1. K2CoMnO4 (I-4): r²SCAN+U density 3.62 g/cm³, states at Fermi level 0.03 per eV per atom
2. Mg3SbN (P63/mmc): r2SCAN (remark: the magnetic order is undecided) largest atomic moment 0.16 μB, magnetisation 0.02 T, size of the spin polarisation at Fermi level 43 %, lead of parallel spins over the best other order 10 meV per magnetic atom
3. K2CuTaSe4 (Fddd): HSE06 computed least direct gap 2.96 eV
4. calcium magnesium oxide (R-3m): r2SCAN density 3.48 g/cm³, energy above competing phases 93 meV/atom, cohesive energy 5.37 eV/atom